Computed values

According to r2SCAN, La1 Ni2 P2 (I4/mmm, tetragonal) has a vibrational Helmholtz free energy at 50 K of 35 meV per atom, a vibrational Helmholtz free energy at 100 K of 32 meV per atom, a vibrational Helmholtz free energy at 200 K of 15 meV per atom, a vibrational Helmholtz free energy at 298 K of -13 meV per atom, a vibrational Helmholtz free energy at 600 K of -139 meV per atom and a vibrational Helmholtz free energy at 1000 K of -366 meV per atom.
According to r2SCAN, Zr2Se (Pnnm) has a vibrational Helmholtz free energy at 50 K of 30 meV per atom, a vibrational Helmholtz free energy at 100 K of 27 meV per atom, a vibrational Helmholtz free energy at 200 K of 10 meV per atom, a vibrational Helmholtz free energy at 298 K of -19 meV per atom, a vibrational Helmholtz free energy at 600 K of -150 meV per atom and a vibrational Helmholtz free energy at 1000 K of -384 meV per atom.
According to r2SCAN, Ba1 Mg1 O6 Sr1 Te1 (F4̄3m, cubic) has a vibrational Helmholtz free energy at 50 K of 61 meV per atom, a vibrational Helmholtz free energy at 100 K of 59 meV per atom, a vibrational Helmholtz free energy at 200 K of 48 meV per atom, a vibrational Helmholtz free energy at 298 K of 29 meV per atom, a vibrational Helmholtz free energy at 600 K of -65 meV per atom and a vibrational Helmholtz free energy at 1000 K of -247 meV per atom.
At the r2SCAN level, Sr3YRhO6 (R-3c) shows a vibrational Helmholtz free energy at 50 K of 54 meV per atom, a vibrational Helmholtz free energy at 100 K of 52 meV per atom, a vibrational Helmholtz free energy at 200 K of 42 meV per atom, a vibrational Helmholtz free energy at 298 K of 22 meV per atom, a vibrational Helmholtz free energy at 600 K of -75 meV per atom and a vibrational Helmholtz free energy at 1000 K of -262 meV per atom.
According to r2SCAN, F1 Ge4 Na5 O16 Pr4 (I4̄, tetragonal) has a vibrational Helmholtz free energy at 50 K of 59 meV per atom, a vibrational Helmholtz free energy at 100 K of 57 meV per atom, a vibrational Helmholtz free energy at 200 K of 45 meV per atom, a vibrational Helmholtz free energy at 298 K of 25 meV per atom, a vibrational Helmholtz free energy at 600 K of -74 meV per atom and a vibrational Helmholtz free energy at 1000 K of -262 meV per atom.
According to r2SCAN, ScPtIn (P-62m) has a vibrational Helmholtz free energy at 50 K of 23 meV per atom, a vibrational Helmholtz free energy at 100 K of 18 meV per atom, a vibrational Helmholtz free energy at 200 K of -7 meV per atom, a vibrational Helmholtz free energy at 298 K of -42 meV per atom, a vibrational Helmholtz free energy at 600 K of -196 meV per atom and a vibrational Helmholtz free energy at 1000 K of -459 meV per atom.
At the r2SCAN+rVV10 level, Cl8 K1 Rb3 Tl4 (R3̄m, rhombohedral) shows a vibrational Helmholtz free energy at 50 K of 14 meV per atom, a vibrational Helmholtz free energy at 100 K of 4 meV per atom, a vibrational Helmholtz free energy at 200 K of -31 meV per atom, a vibrational Helmholtz free energy at 298 K of -78 meV per atom, a vibrational Helmholtz free energy at 600 K of -266 meV per atom and a vibrational Helmholtz free energy at 1000 K of -575 meV per atom.
At the r2SCAN+rVV10 level, BaGdCuSe3 (Cmcm) shows a vibrational Helmholtz free energy at 50 K of 21 meV per atom, a vibrational Helmholtz free energy at 100 K of 16 meV per atom, a vibrational Helmholtz free energy at 200 K of -10 meV per atom, a vibrational Helmholtz free energy at 298 K of -47 meV per atom, a vibrational Helmholtz free energy at 600 K of -205 meV per atom and a vibrational Helmholtz free energy at 1000 K of -475 meV per atom.
At the r2SCAN level, O12 Sc6 Se1 (R3̄, rhombohedral) shows a vibrational Helmholtz free energy at 50 K of 73 meV per atom, a vibrational Helmholtz free energy at 100 K of 72 meV per atom, a vibrational Helmholtz free energy at 200 K of 66 meV per atom, a vibrational Helmholtz free energy at 298 K of 54 meV per atom, a vibrational Helmholtz free energy at 600 K of -20 meV per atom and a vibrational Helmholtz free energy at 1000 K of -173 meV per atom.
According to r2SCAN+rVV10, B1 P2 Rb3 (C2/c, monoclinic) has a vibrational Helmholtz free energy at 50 K of 36 meV per atom, a vibrational Helmholtz free energy at 100 K of 29 meV per atom, a vibrational Helmholtz free energy at 200 K of 2 meV per atom, a vibrational Helmholtz free energy at 298 K of -35 meV per atom, a vibrational Helmholtz free energy at 600 K of -190 meV per atom and a vibrational Helmholtz free energy at 1000 K of -452 meV per atom.
According to r2SCAN+U, FeAl2TeO8 (Cmmm) has a vibrational Helmholtz free energy at 50 K of 87 meV per atom, a vibrational Helmholtz free energy at 100 K of 86 meV per atom, a vibrational Helmholtz free energy at 200 K of 82 meV per atom, a vibrational Helmholtz free energy at 298 K of 72 meV per atom, a vibrational Helmholtz free energy at 600 K of 11 meV per atom and a vibrational Helmholtz free energy at 1000 K of -124 meV per atom.
According to r2SCAN+rVV10, Ba1 In2 S2 Se2 (Cccm, orthorhombic) has a vibrational Helmholtz free energy at 50 K of 27 meV per atom, a vibrational Helmholtz free energy at 100 K of 21 meV per atom, a vibrational Helmholtz free energy at 200 K of -3 meV per atom, a vibrational Helmholtz free energy at 298 K of -38 meV per atom, a vibrational Helmholtz free energy at 600 K of -187 meV per atom and a vibrational Helmholtz free energy at 1000 K of -446 meV per atom.
According to r2SCAN, Ba2 Ir1 O6 Sc1 (Fm3̄m, cubic) has a vibrational Helmholtz free energy at 50 K of 55 meV per atom, a vibrational Helmholtz free energy at 100 K of 54 meV per atom, a vibrational Helmholtz free energy at 200 K of 42 meV per atom, a vibrational Helmholtz free energy at 298 K of 23 meV per atom, a vibrational Helmholtz free energy at 600 K of -75 meV per atom and a vibrational Helmholtz free energy at 1000 K of -261 meV per atom.
At the r2SCAN+rVV10 level, Al1 La1 Te2 (Pm, monoclinic) shows a vibrational Helmholtz free energy at 50 K of 24 meV per atom, a vibrational Helmholtz free energy at 100 K of 18 meV per atom, a vibrational Helmholtz free energy at 200 K of -6 meV per atom, a vibrational Helmholtz free energy at 298 K of -42 meV per atom, a vibrational Helmholtz free energy at 600 K of -196 meV per atom and a vibrational Helmholtz free energy at 1000 K of -460 meV per atom.
According to r2SCAN, B2 Ba2 Cu1 O6 (C2/m, monoclinic) has a vibrational Helmholtz free energy at 50 K of 83 meV per atom, a vibrational Helmholtz free energy at 100 K of 81 meV per atom, a vibrational Helmholtz free energy at 200 K of 69 meV per atom, a vibrational Helmholtz free energy at 298 K of 51 meV per atom, a vibrational Helmholtz free energy at 600 K of -38 meV per atom and a vibrational Helmholtz free energy at 1000 K of -208 meV per atom.
According to r2SCAN+rVV10, GaTe (gallium(II) telluride) (R3m, rhombohedral) has a vibrational Helmholtz free energy at 50 K of 24 meV per atom, a vibrational Helmholtz free energy at 100 K of 18 meV per atom, a vibrational Helmholtz free energy at 200 K of -7 meV per atom, a vibrational Helmholtz free energy at 298 K of -44 meV per atom, a vibrational Helmholtz free energy at 600 K of -199 meV per atom and a vibrational Helmholtz free energy at 1000 K of -465 meV per atom.
According to r2SCAN, Cu₃PS₄ (copper thiophosphate) (I4̄2m, tetragonal) has a vibrational Helmholtz free energy at 50 K of 42 meV per atom, a vibrational Helmholtz free energy at 100 K of 39 meV per atom, a vibrational Helmholtz free energy at 200 K of 23 meV per atom, a vibrational Helmholtz free energy at 298 K of -2 meV per atom, a vibrational Helmholtz free energy at 600 K of -121 meV per atom and a vibrational Helmholtz free energy at 1000 K of -336 meV per atom.
According to r2SCAN, Ba1 O3 Zn2 (Immm, orthorhombic) has a vibrational Helmholtz free energy at 50 K of 47 meV per atom, a vibrational Helmholtz free energy at 100 K of 44 meV per atom, a vibrational Helmholtz free energy at 200 K of 31 meV per atom, a vibrational Helmholtz free energy at 298 K of 8 meV per atom, a vibrational Helmholtz free energy at 600 K of -102 meV per atom and a vibrational Helmholtz free energy at 1000 K of -305 meV per atom.
At the r2SCAN level, α-tribasic sodium phosphate shows a vibrational Helmholtz free energy at 50 K of 72 meV per atom, a vibrational Helmholtz free energy at 100 K of 71 meV per atom, a vibrational Helmholtz free energy at 200 K of 60 meV per atom, a vibrational Helmholtz free energy at 298 K of 42 meV per atom, a vibrational Helmholtz free energy at 600 K of -49 meV per atom and a vibrational Helmholtz free energy at 1000 K of -223 meV per atom.
At the r2SCAN+U level, Mn1 Nb1 O3 (P1̄, triclinic) shows a vibrational Helmholtz free energy at 50 K of 63 meV per atom, a vibrational Helmholtz free energy at 100 K of 62 meV per atom, a vibrational Helmholtz free energy at 200 K of 53 meV per atom, a vibrational Helmholtz free energy at 298 K of 37 meV per atom, a vibrational Helmholtz free energy at 600 K of -50 meV per atom and a vibrational Helmholtz free energy at 1000 K of -221 meV per atom.
According to r2SCAN, ε-NiIn has a vibrational Helmholtz free energy at 50 K of 28 meV per atom, a vibrational Helmholtz free energy at 100 K of 24 meV per atom, a vibrational Helmholtz free energy at 200 K of 4 meV per atom, a vibrational Helmholtz free energy at 298 K of -28 meV per atom, a vibrational Helmholtz free energy at 600 K of -167 meV per atom and a vibrational Helmholtz free energy at 1000 K of -412 meV per atom.
At the r2SCAN level, M'-type ytterbium tantalate shows a vibrational Helmholtz free energy at 50 K of 67 meV per atom, a vibrational Helmholtz free energy at 100 K of 65 meV per atom, a vibrational Helmholtz free energy at 200 K of 55 meV per atom, a vibrational Helmholtz free energy at 298 K of 38 meV per atom, a vibrational Helmholtz free energy at 600 K of -51 meV per atom and a vibrational Helmholtz free energy at 1000 K of -224 meV per atom.
At the r2SCAN+rVV10 level, In2 S3 Se1 Y2 (P3m1, trigonal) shows a vibrational Helmholtz free energy at 50 K of 25 meV per atom, a vibrational Helmholtz free energy at 100 K of 18 meV per atom, a vibrational Helmholtz free energy at 200 K of -7 meV per atom, a vibrational Helmholtz free energy at 298 K of -44 meV per atom, a vibrational Helmholtz free energy at 600 K of -200 meV per atom and a vibrational Helmholtz free energy at 1000 K of -467 meV per atom.
At the r2SCAN+U level, Li6CoO4 (P42/nmc) shows a vibrational Helmholtz free energy at 50 K of 76 meV per atom, a vibrational Helmholtz free energy at 100 K of 75 meV per atom, a vibrational Helmholtz free energy at 200 K of 70 meV per atom, a vibrational Helmholtz free energy at 298 K of 59 meV per atom, a vibrational Helmholtz free energy at 600 K of -10 meV per atom and a vibrational Helmholtz free energy at 1000 K of -157 meV per atom.